Task: estimate the SevenNet-l3i5 (machine-learned potential) result for Al₂CuRh₄Cr (P4/mmm).
Answer: softest optical mode frequency at q = 0 (negative if unstable) 105.3 cm^-1

Task: estimate the DFT (PBEsol) result for Li₂SrSe₂ (C2/c).
Answer: softest optical mode frequency at q = 0 (negative if unstable) -96.44 cm^-1, mean electronic dielectric constant ε_∞ 4.804 and directionally averaged long-wavelength refractive index 2.192

Task: estimate the PET-OMat-S (machine-learned potential) result for Co₄Pd₄Si₃Ge (Pm).
Answer: softest optical mode frequency at q = 0 (negative if unstable) 74.34 cm^-1

Task: estimate the GAM result for Sr5PbS6 (P-31m).
Answer: softest optical mode frequency at q = 0 (negative if unstable) 34.24 cm^-1

Q: What does DFT (PBEsol) give for Ni₄Zr₂HfGe₄ (Immm)?
A: The softest optical mode frequency at q = 0 (negative if unstable) is 77.52 cm^-1.

Q: What does SevenNet-0+D3(BJ) (machine-learned potential) give for CdMgH₄F₈ (F222)?
A: The softest optical mode frequency at q = 0 (negative if unstable) is 62.67 cm^-1.

Q: What does PET-OMAD-S (machine-learned potential) give for MgPt2Al (P4/mmm)?
A: The softest optical mode frequency at q = 0 (negative if unstable) is 75.24 cm^-1.

Q: What does DFT (PBEsol) give for Nb₅Ti₂ (C2/m)?
A: The softest optical mode frequency at q = 0 (negative if unstable) is 79.16 cm^-1.

Task: estimate the DFT (PBEsol) result for PdRbCsGe₂ (P6̄m2).
Answer: softest optical mode frequency at q = 0 (negative if unstable) 14.50 cm^-1

Q: What does HSE06 hybrid DFT give for SnRhTiLi (F4̄3m)?
A: The softest optical mode frequency at q = 0 (negative if unstable) is 193.6 cm^-1.

Q: What does DFT (PBEsol) give for AuScBaTe₃ (Cmcm)?
A: The softest optical mode frequency at q = 0 (negative if unstable) is -30.85 cm^-1.

Q: What does DFT (PBEsol) give for CdSr₂BaTe₄ (P2/m)?
A: The softest optical mode frequency at q = 0 (negative if unstable) is -37.26 cm^-1.

Task: estimate the PET-OMat-S (machine-learned potential) result for WTiO₅ (Cm).
Answer: softest optical mode frequency at q = 0 (negative if unstable) 81.72 cm^-1

Task: estimate the r2SCAN+D3(BJ) result for C₂₈H₂₀N₂O₄ (C2/c) (3 GPa).
Answer: softest optical mode frequency at q = 0 (negative if unstable) 44.88 cm^-1

Task: estimate the DFT (PBEsol) result for Ru₂BaGeP (I4mm).
Answer: softest optical mode frequency at q = 0 (negative if unstable) 98.03 cm^-1

Task: estimate the SevenNet-l3i5 (machine-learned potential) result for Fe3CoNi4 (P4/mmm).
Answer: softest optical mode frequency at q = 0 (negative if unstable) 80.93 cm^-1

Q: What does SevenNet-l3i5 (machine-learned potential) give for MnFeGa (Pnma)?
A: The softest optical mode frequency at q = 0 (negative if unstable) is 38.81 cm^-1.

Task: estimate the PBEsol+D3 result for CuSbN₂ (I4̄2d).
Answer: softest optical mode frequency at q = 0 (negative if unstable) 63.53 cm^-1

Task: estimate the SevenNet-0 (machine-learned potential) result for BaAl2PbO6 (R-3).
Answer: softest optical mode frequency at q = 0 (negative if unstable) 73.08 cm^-1

Q: What does EAM (force field) give for FeCoPtNi (Pmmm)?
A: The softest optical mode frequency at q = 0 (negative if unstable) is 146.7 cm^-1.

Q: What does DFT (PBEsol) give for In₃Al₃Se₂S₄ (P1)?
A: The softest optical mode frequency at q = 0 (negative if unstable) is 31.79 cm^-1.

Task: estimate the DFT (PBEsol) result for Cu₅Rh (Cmmm).
Answer: softest optical mode frequency at q = 0 (negative if unstable) 145.3 cm^-1

Task: estimate the EAM (force field) result for Ag₄Au (Immm).
Answer: softest optical mode frequency at q = 0 (negative if unstable) 51.95 cm^-1

Q: What does DFT (PBEsol) give for ScPt2Cd (P4/mmm)?
A: The softest optical mode frequency at q = 0 (negative if unstable) is 100.1 cm^-1.